Relaxed structures from a DFT study of O at the Σ9 (114)[1-10] symmetric tilt grain boundary in bcc W

They can include metastable forms and reference structures, such as a clean host or a free molecule. Learned potentials proposed many of the starting structures, and made any amorphous part.

A bicrystal and its third vector (OW136), relaxed in r2SCAN:
137
Lattice="8.9633 0 0.0001 0 9.507 0.0146 0.0003 0.0401 26.1482" pbc="T T T"
W 3.361 2.422 0.053
W 7.843 2.42 0.053
W 1.118 7.17 0.055
W 5.602 7.174 0.054
W 1.118 4.508 0.342
W 5.605 4.51 0.341
W 3.357 9.263 0.344
W 7.845 9.263 0.338
W 1.119 1.89 1.448
W 5.602 1.89 1.447
W 3.361 6.644 1.447
W 7.842 6.641 1.448
W 3.361 4.045 2.116
W 7.841 4.046 2.116
W 1.12 8.798 2.114
W 5.602 8.798 2.116
W 3.362 1.351 2.861
W 7.842 1.351 2.863
W 1.119 6.104 2.864
W 5.601 6.105 2.864
W 1.12 3.484 3.602
W 5.601 3.485 3.603
W 3.361 8.237 3.603
W 7.842 8.238 3.6
W 1.12 0.822 4.365
W 5.602 0.823 4.366
W 3.36 5.578 4.366
W 7.843 5.576 4.366
W 3.36 2.948 5.094
W 7.842 2.948 5.091
W 1.119 7.7 5.095
W 5.602 7.702 5.093
W 3.362 0.307 5.842
W 7.843 0.307 5.842
W 1.119 5.06 5.845
W 5.598 5.063 5.844
W 1.12 2.42 6.593
W 5.6 2.425 6.595
W 3.359 7.175 6.598
W 7.841 7.178 6.591
W 3.356 4.537 7.343
W 7.842 4.529 7.341
W 1.121 9.281 7.342
W 5.601 9.287 7.346
W 3.365 1.898 8.079
W 7.839 1.897 8.072
W 1.12 6.654 8.084
W 5.597 6.66 8.076
W 1.119 4.015 8.823
W 5.598 4.031 8.818
W 3.361 8.776 8.825
W 7.842 8.782 8.828
W 1.119 1.343 9.573
W 5.607 1.36 9.588
W 3.353 6.113 9.601
W 7.826 6.145 9.553
W 3.36 3.488 10.346
W 7.813 3.499 10.321
W 1.116 8.237 10.368
W 5.602 8.248 10.363
W 3.392 0.771 11.028
W 1.107 5.54 11.043
W 5.593 5.56 11.03
W 7.841 0.792 11.054
W 1.22 2.793 11.736
W 5.565 2.971 11.742
W 3.36 7.71 11.754
W 7.836 7.702 11.764
O 8.701 4.203 12.075
W 3.393 2.359 13.139
W 7.85 2.458 13.104
W 5.586 7.144 13.133
W 1.131 7.151 13.134
W 3.351 5.035 13.441
W 1.103 0.298 13.502
W 5.656 0.313 13.452
W 7.783 5.142 13.719
W 5.611 2.937 14.531
W 3.358 7.693 14.533
W 7.838 7.711 14.548
W 1.151 2.917 14.567
W 3.37 0.778 15.229
W 7.846 0.808 15.184
W 1.127 5.547 15.226
W 5.576 5.556 15.245
W 3.369 3.478 15.963
W 7.846 3.492 15.963
W 1.121 8.242 15.961
W 5.6 8.243 15.96
W 1.121 1.352 16.706
W 5.611 1.357 16.702
W 3.354 6.11 16.71
W 7.84 6.119 16.734
W 1.122 4.011 17.475
W 5.599 4.011 17.473
W 3.362 8.767 17.469
W 7.845 8.767 17.472
W 3.365 1.889 18.199
W 7.845 1.887 18.195
W 1.123 6.643 18.2
W 5.598 6.644 18.203
W 7.844 4.53 18.949
W 1.122 9.283 18.946
W 5.604 9.282 18.944
W 3.361 4.526 18.951
W 1.121 2.414 19.703
W 5.604 2.413 19.702
W 3.362 7.168 19.703
W 7.844 7.173 19.709
W 3.362 0.304 20.45
W 1.121 5.058 20.449
W 5.603 5.057 20.449
W 7.843 0.306 20.45
W 3.362 2.937 21.186
W 7.844 2.936 21.186
W 1.12 7.691 21.186
W 5.603 7.691 21.187
W 1.121 0.815 21.926
W 5.603 0.815 21.924
W 3.362 5.569 21.925
W 7.843 5.569 21.927
W 1.121 3.478 22.691
W 5.602 3.478 22.692
W 3.361 8.232 22.693
W 7.843 8.233 22.695
W 3.362 1.345 23.455
W 7.844 1.345 23.455
W 1.121 6.098 23.454
W 5.602 6.099 23.454
W 3.361 4.055 24.129
W 7.843 4.054 24.127
W 1.121 8.807 24.131
W 5.602 8.809 24.131
W 1.121 1.881 24.843
W 5.602 1.882 24.842
W 3.361 6.634 24.844
W 7.843 6.632 24.844
